Computed values

Crystal & Symmetry & Case & Functional & Work function [eV] \\
\hline
Y3CuZn2 & P4/mmm & (101) surface, 13.2 Å film & BEEF-vdW & 3.64 \\
V4Cr & R-3m & (10-11) surface, 13.8 Å film & DFT-r2SCAN & 3.73 \\
tetragonal MgCa$_4$(110) slab & I4/m & film thickness 20.3 Å & rev-vdW-DF2 & 3.03 \\
orthorhombic TaSi$_2$C$_3$(110) slab & Cmc2$_1$ & film thickness 14.7 Å & DFT-PBEsol & 3.45 \\
LaNiGe & P63/mmc & (11-20) surface, 8.2 Å film & HISS & 3.75 \\
orthorhombic InPd$_2$(001) slab & Pnma & film thickness 16.5 Å & DFT-PBEsol & 4.48 \\
tetragonal Nb$_2$Ti(110) slab & I4/mmm & film thickness 11.5 Å & HSEsol & 4.74 \\
tetragonal Cu$_4$Pt$_3$(001) slab & I4/mmm & film thickness 12.1 Å & optB88-vdW & 5.90 \\
orthorhombic Pt$_2$Hf$_3$Mg(010) slab & Pmc2$_1$ & film thickness 8.0 Å & MS1 & 3.65 \\
VIr3 & Pm-3m & (311) surface, 3.4 Å film & HSE12s & 4.63 \\
CoTi2Se4 & C2/m & (110) surface, 10.0 Å film & vdW-DF-cx & 4.90 \\
tetragonal Al$_5$Sc$_4$Mg(101) slab & P4/mmm & film thickness 12.5 Å & DFT (LDA) & 3.75 \\